Calculated properties

| Formula | Symmetry | System | Method | Remark | Result |
|---|---|---|---|---|---|
| gas-phase reaction Ta(NEt)Br3 → Ta(NEt)Br2 + Br | - | - | a collision-limit estimate on ωB97M-V//PBE0-D3(BJ) | not checked against measurements | log10 of the upper limit to the high-pressure-limit rate constant (s⁻¹) at 200 °C -25.9; log10 of the upper limit to the high-pressure-limit rate constant (s⁻¹) at 300 °C -18.3; log10 of the upper limit to the high-pressure-limit rate constant (s⁻¹) at 400 °C -13.0 |
| HiPr-amd adsorbed on Al-terminated θ-CuAl2(001) | - | HiPr-amd: N,N'-diisopropylacetamidine | rev-vdW-DF2 | - | ΔZPVE on adsorption 0.04 eV; Bader charge on the adsorbate (net) -1.70 e; work function change upon adsorption at one adsorbate per 1.83 nm² -0.76 eV; ω_max of the adsorbate (harmonic) 3321 cm^-1 |
| reaction of adsorbed Mo(NH2)Br4 to form adsorbed Mo(HBr)(NH)Br3 at the molybdenum/nitrogen-terminated (001) face of beta-phase Mo2N | - | - | optB88-vdW//rev-vdW-DF2 | this method puts whole depositions too far uphill | reaction energy relative to isolated adsorbed species, without coadsorbate interactions 1.45 eV |
| monoclinic ZrO2 | P21/c | Cu on Zr's site, charge 0, spin 1/2, about C1 symmetry, nucleus: Cu with 4 O at 1.81 to 1.89 Å, part of the defect, 3.07 Å from the atom with the most spin | PBEsol on HSE06 geometries | - | Voronoi spin population of the atom 0.004 electrons |